Computed values

Compound, Case, Functional, Remark, "Molecular E_ads, negative for exothermic adsorption [eV]"
"methylated amorphous SiO2 (a model of SiOCH), with 2.8 Si-CH3 and 1.4 OH per nm², carrying the product of O-H* + RuCpEt(CO)2 → O-RuEt(CO)2* + CpH", "H2 adsorbed, cell footprint 1.45 nm²", r2SCAN+rVV10, not checked against measurements; one patch of a glass that a learned potential made; the adsorbed molecule has a nearly broken bond; the slab may have a lower form, -0.07
"W (110), bare", "HfCl4 adsorbed on a full inhibitor layer of (dimethylamino)trimethylsilane (bound by SiMe3(NMe2) → SiC5H14N* + ½ H2; 2.0 per nm²), cell footprint 1.48 nm²", r2SCAN+rVV10, not checked against measurements; it binds more strongly between the inhibitors, -0.39
"Ru (0001), bare", "(ethylcyclopentadienyl)(pyrrolyl)ruthenium adsorbed on a full inhibitor layer of (dimethylamino)trimethylsilane (bound by SiMe3(NMe2) → SiC5H14N* + ½ H2; 1.9 per nm²), less one molecule per cell,, cell footprint 1.57 nm²", rev-vdW-DF2//r2SCAN+rVV10, not checked against measurements, -2.00
F-terminated amorphous Al₂O₃ (7.2 F nm⁻²), "tricarbonyl(trimethylenemethane)ruthenium adsorbed, cell footprint 1.11 nm²", r2SCAN+rVV10, not checked against measurements; one patch of a glass that a learned potential made; the slab has a lower form, -1.11
beta-Si₃N₄ (0001) with 6.0 OH and 6.0 NH groups per nm², "3-hexyne adsorbed, cell footprint 1.50 nm²", HSE06-D3(BJ)//r2SCAN+rVV10, not checked against measurements; the slab has a lower form, -0.67
bare TiN(100), "(1-ethyl-1,4-cyclohexadiene)(ethylbenzene)ruthenium adsorbed on a full inhibitor layer of ethanol (bound by EtOH → C2H5O* + ½ H2; 6.7 per nm²), less one molecule per cell,, 1.78 nm² cell", r2SCAN+rVV10, not checked against measurements; its electronic state is in doubt, -0.78
non-crystalline HfO₂ with 6.7 surface OH groups per square nanometer, "methoxo(methyl)bis(methylcyclopentadienyl)hafnium adsorbed, cell footprint 1.19 nm²", rev-vdW-DF2//r2SCAN+rVV10, not checked against measurements; one patch of a glass that a learned potential made, -1.31